DFT results

Within rev-vdW-DF2, the reaction N2H4* + F* → NH2NH* + HF* on Ir(111) precovered with 7.8 F per nm² (1.03 nm² cell) (remark: this method missed its lab check on clean surfaces' barriers) is found to have a coverage-induced shift of the transition-state energy from its clean-surface value, both relative to the gas phase of -1.37 eV.

a free-standing (001) film of 6 cation layers cut from polar orthorhombic (Pca21) ZrO2 (polar axis c, 1×2 cell, with 2 × (OH⁻ added on the positive face and H⁺ added on the negative face), doped with 2 Al for Zr and 1 O vacancy per 53 Å² cell, dopants in the outermost cation layer at the polarization's negative face) was studied in PBEsol on r²SCAN+rVV10 geometries (remark: not checked against measurements; includes a lasting rearrangement of the host), where its solution energy E<sub>sol</sub> with respect to α-alumina and monoclinic ZrO<sub>2</sub> equals 0.064 eV per Al.

Within PBEsol, C on an interstitial site at the (011) twin boundary in C54-structured TiSi<sub>2</sub> (area per solute 1.13 nm², axis convention a < b < c) (remark: not checked against measurements; the fracture surfaces are metastable) is found to have a Rice-Wang change in work of separation per solute atom, solute at its most stable site on either fracture surface (negative if embrittling) of -2.18 eV.

Within rev-vdW-DF2, the band of the symmetric C-H stretch of CH3 bonded to O (3 modes per cell) at the reacting site after the step O-H* + Hf(OMe)4 → O-Hf(OMe)3* + MeOH on (0001)-oriented α-Al<sub>2</sub>O<sub>3</sub> with a hydroxylated surface (15.3 bridging OH sites/nm²) (in-plane cell area of 1.4 nm²) (remark: not checked against measurements; the product may have lower forms) is found to have an out-of-plane IR intensity per cell of 64 km/mol.